{"formula": "O8Ta2W", "sg": "Cm, no. 8", "case": "biaxially strained by +0.75% in the (001) plane", "xc": "SevenNet-0 (machine-learned potential)", "remark": "doubtful", "strain energy [meV per atom]": 2.691, "mean in-plane stress (negative in compression) [GPa]": 3.972}
{"formula": "Pt8Ta", "sg": "I4/mmm, no. 139", "case": "uniaxial [100] strain of -0.8%", "xc": "EAM (force field)", "strain energy [meV per atom]": 0.444, "axial stress under uniaxial loading (tensile positive) [GPa]": -1.174}
{"formula": "BeO", "sg": "P42/mnm", "case": "-0.5% uniaxial strain along [001]", "xc": "GGA-PBEsol", "strain energy [meV per atom]": 0.277, "axial stress under uniaxial loading (tensile positive) [GPa]": -2.061}
{"formula": "3C-SiC", "sg": "F-43m", "case": "+4.5% biaxial strain in the (111) plane", "xc": "LAK", "strain energy [meV per atom]": 71.40, "mean in-plane stress (negative in compression) [GPa]": 22.49}
{"formula": "scheelite-type yttrium vanadate", "sg": "I4_1/a, no. 88", "case": "uniaxial [001] strain of +1%", "xc": "GGA-PBEsol", "strain energy [meV per atom]": 0.580, "axial stress under uniaxial loading (tensile positive) [GPa]": 1.591}
{"formula": "PtS2Se2Sn", "sg": "C2/m, no. 12", "case": "uniaxial ε_[001] = +1.6%, ε⊥ = 0", "xc": "PET-MAD-S 1.6+D3(BJ) (machine-learned potential)", "strain energy [meV per atom]": 2.463, "axial stress under uniaxial loading (tensile positive) [GPa]": 2.095}
{"formula": "In2GeTe", "sg": "I-42d", "case": "+1.6% biaxial strain in the (001) plane, other dimensions held", "xc": "SG4", "strain energy [meV per atom]": 4.276, "mean in-plane stress (negative in compression) [GPa]": 1.371}
{"formula": "B5N4P", "sg": "I-4, no. 82", "case": "uniaxial ε_[001] = +2.4%, ε⊥ = 0", "xc": "r²SCAN", "strain energy [meV per atom]": 7.595, "axial stress under uniaxial loading (tensile positive) [GPa]": 14.97}